Simulation summary

[r2SCAN linear response] ZnCoSe2 in No. 122, transition: Néel: linear-response Curie–Weiss temperature ΘCW = -436 K, magnon bandwidth from linear-response theory = 85 meV, linear-response magnon speed = 35.9 km s⁻¹